| compound | symmetry | system | theory | remark | result | measured |
|---|---|---|---|---|---|---|
| VO2(R) | - | -1.2% uniaxial strain along [001] | DFT-PBEsol | - | mean density of states in a window of roughly ±0.2 eV centred on EF 0.518 states/eV per atom; spin polarization near EF 72.01 %; maximum spin magnetic moment on a single atom 0.977 μ_B; E(ε) − E(0) 1.614 meV/atom; uniaxial stress (tension positive) -4.067 GPa | - |
| Hf4Co7Ge6 | Im-3m | - | DFT-PBE | - | mean density of states in a window of roughly ±0.4 eV centred on EF 0.428 states/eV per atom | - |
| MgSnSeTe | P4/mmm, #123 | - | vdW-DF-cx | - | formation energy -0.71 eV per atom | - |
| SrNb2C2 | P2/m, #10 | -2% biaxial strain in the (001) plane | PET-OMat-S (machine-learned potential) | - | cell volume per atom 17.1 Å3/atom | - |
| cubic PbHfO3 | Pm-3m | started as Pmmm | vdW-DF-cx | - | energy relative to the Pm-3m phase 0.00 meV/atom | - |
| ordered W0.5Mo0.5S1.25Se0.75 | - | 2D slab, +3.6% uniaxial strain in its plane, at right angles to a shortest lattice vector, other dimensions held | optB88-vdW | doubtful | ionisation energy 5.28 eV | - |
| ordered Hf0.5Zr0.5O2 | Pc, #7 | -3% biaxial strain in the (001) plane | DFT-PBE | doubtful | reciprocal of the direction-averaged inverse hole effective mass 2.132 m₀ | - |
| CoAl | P2_13, #198 | +2.4% shear strain between [110] and [001] | DFT-PBEsol | - | theoretical energy band gap 0.00 eV | unstrained CoAl (Pm-3m): band gap 0 eV (metallic, no gap) |
| NiAuSn8 | C222, #21 | -1.2% biaxial strain in the (100) plane | DFT-PBE | - | mean density of states in a window of roughly ±0.2 eV centred on EF 0.372 states/eV per atom | - |
| Ni3Sn2Bi2 | Cm, #8 | - | SevenNet-0 (machine-learned potential) | without LO-TO splitting | highest Γ-point phonon frequency 180 cm-1 | - |
| LiYSi2O6 | P4/mmm, #123 | at 4 GPa | DFT-PBEsol | - | bulk elastic modulus 257 GPa | - |
| CoNiV4O12 | C2 | - | PBE+U | - | formation energy -2.12 eV per atom | - |
| ordered SrZr0.5Ti0.5O3 | Pmm2, #25 | - | vdW-DF-cx | doubtful: it includes the strain energy of another functional's geometry | formation energy -3.49 eV per atom | - |
| MgZn4O5 | Imm2 | +2.4% uniaxial strain along [010] | DFT-r2SCAN | - | largest O–ligand distance in the first coordination shell 1.986 angstrom; mean transverse strain ε_trans -0.934 % | - |
| CuAu-ordered CuInTe2 | P-4m2 | - | DFT-PBE | doubtful: it includes the strain energy of another functional's geometry | formation energy -0.23 eV per atom | CuInTe2 (I-42d): formation enthalpy -107.1 kJ/mol, or -0.2775 eV/atom |
| RbSbO2 | C2/c, #15 | on the lattice of CsSbO2 | DFT-PBE | - | average electron effective mass 0.89 m₀ | - |
| Ti5Nb | Pmm2, #25 | -2% biaxial strain in the (001) plane | PET-OMAD-S (machine-learned potential) | - | E(ε) − E(0) 9.167 meV/atom; half-trace of the in-plane stress tensor (compression negative) -4.564 GPa | - |
| In2Si2O7 | C2/m | +1.5% biaxial strain in the (100) plane | PBE+D3(BJ) | doubtful | reciprocal of the direction-averaged inverse hole effective mass 2.060 m₀ | - |
| Mg5HgS3Te3 | P3m1, #156 | - | DFT-r2SCAN | - | reciprocal of the direction-averaged inverse hole effective mass 0.549 m₀ | - |
| LiSbTe2 | Imma, #74 | - | DFT-PBEsol | doubtful | mean density of states in a window of roughly ±0.4 eV centred on EF 0.231 states/eV per atom | - |
| ordered Mg2Sn0.5Si0.5O4 | P3m1, #156 | +1.5% uniaxial strain along [0001] | DFT-PBEsol | - | cell volume per atom 11.4 Å3/atom | - |
| AlB7N8 | P-6m2 | at 1 GPa | r2SCAN+D3(BJ) | - | cell volume per atom 9.5 Å3/atom | - |
| WTiS2Se2 | P-6m2 | - | MACE-MPA-0 (machine-learned potential) | doubtful: it includes the strain energy of another functional's geometry | formation energy -0.82 eV per atom | - |
| ordered Ba0.5Sr0.5Hf0.5Ti0.5O3 | F-43m, #216 | -0.75% biaxial strain in the (001) plane | DFT-PBEsol | - | calculated density 7.038 g/cm3; mean distance to the closest neighbouring atom 2.139 angstrom; minimum distance from Sr to its nearest neighbors 2.826 angstrom; largest Sr–ligand distance in the first coordination shell 2.843 angstrom; perpendicular strain ε⊥ along the (001) normal 0.436 % | - |
| ordered SnS0.25Se0.75 | Pm, #6 | - | rev-vdW-DF2 | - | reciprocal of the direction-averaged inverse hole effective mass 0.467 m₀ | - |
| ZrSnS3Se | P3m1 | - | HSE06@PBE | - | theoretical direct band gap 2.131 eV | - |
| HgCuAl2O4 | P-6m2, #187 | - | HSE06+D3(BJ)-ATM | - | magnetic moment per atom 0.02 μB per atom | - |
| ordered Ge1.5Si1.5N4 | C2, #5 | +2.4% biaxial strain in the (010) plane | DFT-PBE | - | largest Ge–ligand distance in the first coordination shell 1.903 angstrom; perpendicular strain ε⊥ along the (010) normal -2.433 % | - |
| ordered In0.2Ga0.8Sb | R3m, #160 | - | PET-OMat-S (machine-learned potential) | - | cell volume per atom 31.3 Å3/atom | - |
| Sr2MgReO6 | Fm-3m, #225 | - | DFT-PBEsol | - | mean density of states in a window of roughly ±0.2 eV centred on EF 0.376 states/eV per atom; spin polarization near EF 69.00 %; maximum spin magnetic moment on a single atom 0.707 μ_B | - |
| NiSn3O2F10 | C2/m, #12 | - | PBE+U | - | cell volume per atom 13.6 Å3/atom | - |
| YTaBr7F | P1 | - | PBE+D3(BJ) | - | cell volume per atom 31.6 Å3/atom | - |